According to HSE06-D3(BJ)//r2SCAN+rVV10, the reaction Si* + F* + HCOOH(g) → Si(HCOO)* + HF(g) at a top Si atom (originally bonded to 3 O and 1 F) on a-SiO2 surface, F surface density 4.1 nm⁻² (in-plane supercell area: 1.45 nm2) (remark: not checked against measurements; a state may be metastable; one patch of a glass that a learned potential made) has a ΔE_rxn for the ligand-uptake step of 0.51 eV.

According to HSE06-D3(BJ)//r2SCAN+rVV10, the reaction Ga* + F* + C2H6(g) → Ga(C2H5)* + HF(g) at a top Ga atom (originally bonded to 5 F) on 5-coordinated surface site of GaF3 (01-12) (in-plane supercell area: 2.01 nm2) (remark: not checked against measurements; a state may be metastable) has a ΔE_rxn for the ligand-uptake step of 1.38 eV.

At the HSE06-D3(BJ)//r2SCAN+rVV10 level, the reaction GaI* + F* + HI(g) → GaI2* + HF(g) at a top Ga atom (originally bonded to 3 F and 2 O) on fluorinated β-Ga2O3(010), with 11.6 F per nm² (1.37 nm² cell) (remark: not checked against measurements; a state may be metastable; the surface is metastable, as it has a lower form) shows a ΔE_rxn for the ligand-uptake step of 0.06 eV.

At the RPBE//r2SCAN+rVV10 level, the reaction LaI2* + F* + HI(g) → LaI3* + HF(g) at a top La atom (originally bonded to 9 F) on (0001) facet of LaF3 (in-plane supercell area: 1.33 nm2) (remark: not checked against measurements) shows a ΔE_rxn for the ligand-uptake step of 0.28 eV.

According to RPBE//r2SCAN+rVV10, the reaction Hf* + F* + CH3SH(g) → Hf(SCH3)* + HF(g) at a top Hf atom (originally bonded to 6 F) on (100) facet of HfF4 (in-plane supercell area: 1.52 nm2) (remark: not checked against measurements) has a ΔE_rxn for the ligand-uptake step of 0.88 eV.

According to HSE06-D3(BJ)//r2SCAN+rVV10, the reaction Sn(acac)3* + F* + Sn(acac)2(g) → Sn(acac)4* + SnF(acac)(g) at a top Sn atom (originally bonded to 6 F) on (001) facet of SnF4 (in-plane supercell area: 1.65 nm2) (remark: not checked against measurements; a state is an ion pair, not a neutral adsorbed molecule; a state may be metastable; crowded by its periodic images) has a ΔE_rxn for the ligand-uptake step of -0.08 eV.

According to ωB97M-V//r2SCAN+rVV10, the reaction Al(C2H5)2* + F* + C2H6(g) → Al(C2H5)3* + HF(g) at a top Al atom (originally bonded to 4 F and 2 O) on a-AlOF (rebuilt surface, 1.39 nm² simulation cell) (remark: not checked against measurements; a state may be metastable; one site of one small amorphous model) has a ΔE_rxn for the ligand-uptake step of 4.42 eV.

According to RPBE//r2SCAN+rVV10, the reaction In(tfac)* + Htfac(g) → In(tfac)2* + H* (on O) (tfac = trifluoroacetylacetonate) at a top In atom (originally bonded to 5 O) on bare bixbyite In2O3(111) (1.78 nm² cell) (remark: not checked against measurements; a state may be metastable) has a ΔE_rxn for the ligand-uptake step of 0.14 eV.